Calculated properties

Crystal & Symmetry & Case & Method & Remark & Result \\
\hline
NO group replacing one S atom in a suspended 1T-SnS$_{2}$ monolayer & - & - & dielectric-dependent range-separated hybrid r2SCAN & the same atoms are lower as another defect; such values missed their lab check & charge-state transition level (+/0) referenced to the VBM 1.08 eV; charge-state transition level (+/0) under the CBM 2.50 eV; (+1/0) transition level referenced to vacuum -6.95 eV \\
4H-silicon carbide & #186 & complex formed by substitutional Ti on the Si site and the Si vacancy, on the hexagonal site of Si and the quasi-cubic site of Si, net spin 2 μB at charge -2 and 1 μB at charge -3 & DD-r2SCAN & - & charge-state transition level (2−/3−) referenced to the VBM 2.79 eV; charge-state transition level (2−/3−) under the CBM 0.71 eV \\
Zn on Hf's site in free-standing monolayer 1T-HfS2 & - & - & HSE06 hybrid DFT & one charge is never the lowest in HSE06 (negative U); such values missed their lab check & charge-state transition level (0/−) referenced to the VBM 1.50 eV; charge-state transition level (0/−) under the CBM 0.69 eV; (0/-1) transition level referenced to vacuum -5.56 eV; charge-state transition level (−/2−) referenced to the VBM 0.85 eV; charge-state transition level (−/2−) under the CBM 1.33 eV; (-1/-2) transition level referenced to vacuum -6.20 eV \\
monoclinic HfO2 & P21/c & Si on Hf's site next to Si on Hf's site, net spin 0 μB at charge -2 and 1 μB at charge -3, in a metastable form at charge -2 & HISS & one charge is never the lowest (negative U); the pair isn't bound at some charges; this method missed its lab check & charge-state transition level (2−/3−) referenced to the VBM 6.23 eV; charge-state transition level (2−/3−) under the CBM 0.35 eV \\
quartz-type germanium dioxide & - & complex formed by substitutional N on the O site and substitutional Y on the Ge site, in its lowest form at each charge & DD-r2SCAN & the pair may not be bound; its two charges lie on unlike sites or axes; not checked against measurements & charge-state transition level (0/−) referenced to the VBM 4.98 eV; pressure derivative of the (0/-1) level position above the valence-band maximum 13 meV/GPa; d[E$_{C}$ − ε(0/-1)]/dP 34 meV/GPa \\
silicon & - & complex formed by Sb on a lattice site and Te on a lattice site, net spin 1 μB at charge +2 and 0 μB at charge +1 & DD-r2SCAN & it has rearranged away from the named sites; the pair isn't bound at some charges & charge-state transition level (2+/+) referenced to the VBM 0.28 eV; charge-state transition level (2+/+) under the CBM 0.87 eV \\
cristobalite-like germanium diselenide & #122 & substitutional Sn on the Se site & DD-RSH-CAM & a charge may not be stable & charge-state transition level (4+/2+) referenced to the VBM 0.13 eV; charge-state transition level (4+/2+) under the CBM 2.72 eV \\
amorphous HfO$_{2}$ with one added Ga atom & - & mean over cells' lowest sites & DD-PBE0 on r2SCAN geometries & not checked against measurements; a learned potential made the glass & charge-state transition level (3+/+) referenced to the VBM 3.89 eV \\
vanadium on Mo's site beside O on Te's site in free-standing monolayer 2H-MoTe2 & - & - & dielectric-dependent range-separated hybrid r2SCAN & such values missed their lab check & charge-state transition level (0/−) referenced to the VBM 0.89 eV; charge-state transition level (0/−) under the CBM 1.02 eV; (0/-1) transition level referenced to vacuum -4.51 eV \\
rhombohedral bismuth selenide & #166 & C interstitial & DD-RSH-CAM & a charge may not be stable; a lower state may be missing; spin-orbit coupling matters here, and is left out; this method missed its lab check & charge-state transition level (0/2−) referenced to the VBM 0.64 eV; charge-state transition level (0/2−) under the CBM 0.10 eV \\
zinc-blende SiGe & - & complex formed by the H interstitial and the O interstitial, an ordered alloy, net spin 0 μB at charge +1 and 1 μB at charge 0, in a metastable form at charge +1 & r2SCAN meta-GGA & one charge is never the lowest (negative U); this method missed its lab check & charge-state transition level (+/0) referenced to the VBM 0.50 eV; charge-state transition level (+/0) under the CBM 0.28 eV \\
an extra Sn atom in amorphous Ta2O5 & - & mean over cells' lowest sites & PBEsol on r2SCAN geometries & not checked against measurements; a learned potential made the glass & charge-state transition level (4+/2+) referenced to the VBM 1.27 eV \\
CH group replacing one Se atom in a suspended 1T-SnSe$_{2}$ monolayer & - & - & HSE06 hybrid DFT & one charge is never the lowest in HSE06 (negative U); such values missed their lab check & charge-state transition level (+/0) referenced to the VBM 1.17 eV; charge-state transition level (+/0) under the CBM 0.35 eV; (+1/0) transition level referenced to vacuum -5.41 eV; charge-state transition level (0/−) referenced to the VBM 0.49 eV; charge-state transition level (0/−) under the CBM 1.03 eV; (0/-1) transition level referenced to vacuum -6.08 eV \\
hexagonal La2O3 & P-3m1 & F on O's site, on the O site with 6 La neighbours at a mean 2.73 Å, net spin 1 μB at charge 0 and 0 μB at charge -1, in a metastable form at charge -1 & r2SCAN meta-GGA & one charge would lose its carrier to a band; the host itself traps this carrier about as well; this method missed its lab check & charge-state transition level (0/−) referenced to the VBM 4.26 eV; charge-state transition level (0/−) under the CBM -0.04 eV \\
P substituting for Se in an isolated 2H-WSe$_{2}$ monolayer biaxially stretched by 2% & - & - & rev-vdW-DF2 & such values missed their lab check & charge-state transition level (+/0) referenced to the VBM -0.36 eV; charge-state transition level (+/0) under the CBM 1.73 eV; (+1/0) transition level referenced to vacuum -5.76 eV; charge-state transition level (0/−) referenced to the VBM 0.51 eV; charge-state transition level (0/−) under the CBM 0.86 eV; (0/-1) transition level referenced to vacuum -4.90 eV \\
alpha-quartz SiO2 & P3221 & C on O's site next to a vacancy of O, net spin 1 μB at charge -1 and 0 μB at charge -2 & r2SCAN meta-GGA & this method missed its lab check & charge-state transition level (−/2−) referenced to the VBM 5.45 eV; charge-state transition level (−/2−) under the CBM 1.16 eV \\
AlGa$_{7}$As$_{8}$ & #216 & substitutional Ge on the Al site, an ordered alloy & HSE06 + a hydrogenic model with r2SCAN's band mass & spin-orbit coupling matters here, and is left out; this method missed its lab check & charge-state transition level (+/0) referenced to the VBM 1.48 eV; charge-state transition level (+/0) under the CBM 0.00 eV \\
beta-Si3N4 & P63/m & P on Si's site next to Ti on Si's site, in its lowest form at each charge & r2SCAN meta-GGA & not checked against measurements & charge-state transition level (0/2−) referenced to the VBM 3.70 eV; pressure derivative of the (0/-2) level position above the valence-band maximum 17 meV/GPa; d[E$_{C}$ − ε(0/-2)]/dP -3 meV/GPa \\
adjacent Zr_Mo–O_S complex in free-standing monolayer 2H-MoS$_{2}$ & - & - & r2SCAN+rVV10 & such values missed their lab check & charge-state transition level (−/2−) referenced to the VBM 1.79 eV; charge-state transition level (−/2−) under the CBM -0.02 eV; (-1/-2) transition level referenced to vacuum -4.38 eV \\
Al$_{7}$GaN$_{8}$ & #8 & Pd interstitial, an ordered alloy & r2SCAN with HSE06 band edges & a lower state may be missing; less sure for a partly filled d or f shell; the host's gap may be too narrow & charge-state transition level (−/2−) referenced to the VBM 4.90 eV; charge-state transition level (−/2−) under the CBM 0.33 eV \\
magnesium oxide & - & Mg vacancy, net spin 1 μB at charge -1 and 0 μB at charge -2 & HISS & this method missed its lab check & charge-state transition level (−/2−) referenced to the VBM 1.58 eV; charge-state transition level (−/2−) under the CBM 6.23 eV \\
O interstitial in amorphous InGaZnO$_{4}$ (cooling rate 270 K/ps) & - & at a site where it rests at charge 0 as a peroxide ion, with O bonded to Ga at 1.84 Å, Zn at 2.01 Å, and O bonded to In at 2.13 Å & HSE06 (relaxed in HSE06) & a learned potential made the glass; not checked against measurements, and a related check on crystals missed; one site in one model & charge-state transition level (0/2−) referenced to the VBM 1.25 eV \\
dysprosium oxide & #206 & Pt interstitial & DD-RSH-CAM & a lower state may be missing; spin-orbit coupling matters here, and is left out; less sure for a partly filled d or f shell; a charge may not be stable; the host's gap may be too wide; this method missed its lab check & charge-state transition level (4+/3+) referenced to the VBM 2.26 eV; charge-state transition level (4+/3+) under the CBM 4.47 eV; charge-state transition level (3+/2+) referenced to the VBM 2.30 eV; charge-state transition level (3+/2+) under the CBM 4.43 eV; charge-state transition level (2−/3−) referenced to the VBM 6.50 eV; charge-state transition level (2−/3−) under the CBM 0.22 eV \\
gallium arsenide & - & complex formed by a Ga antisite on the As site and the As vacancy, net spin 1 μB at charge 0 and 0 μB at charge -1, in a metastable form at charge -1 & HISS & this method missed its lab check & charge-state transition level (0/−) referenced to the VBM 0.69 eV; charge-state transition level (0/−) under the CBM 1.02 eV \\